Computed values

MgFeB14 (magnesium iron boride) (space group #74) by r2SCAN meta-GGA => mean atoms-in-molecules (AIM) charge on Mg 1.72 e, mean atoms-in-molecules (AIM) charge on Fe 0.93 e, mean atoms-in-molecules (AIM) charge on B -0.19 e
Hf-Au compound Hf3Au (space group #223) by r2SCAN meta-GGA => mean atoms-in-molecules (AIM) charge on Hf 0.78 e, mean atoms-in-molecules (AIM) charge on Au -2.34 e
C10H9ClN4OS (space group P-1) by r²SCAN+rVV10 => oxygen electric field gradient (Vzz) -14.7 ×10²¹ V/m², electric field gradient asymmetry η at the oxygen nucleus 0.37, O NQCC (absolute value) 9.11 MHz, highest O NQR frequency 2.67 MHz, sulfur electric field gradient (Vzz) 20.7 ×10²¹ V/m², electric field gradient asymmetry η at the sulfur nucleus 0.79
Ca2Ir4Ga3Al (space group P-4m2) by r2SCAN meta-GGA => calculated band gap in the presence of spin-orbit coupling 0.00 eV